First-principles data

* H/diamond(111), neutral S atom on C's site, 0.88 nm² cell: r²SCAN+rVV10 (remark: a carrier lies partly on the slab's underside; its electronic state is in doubt; the dopant has lost some of that site's bonds) Bader partial charge on sulfur in the 3rd atomic layer 0.51 e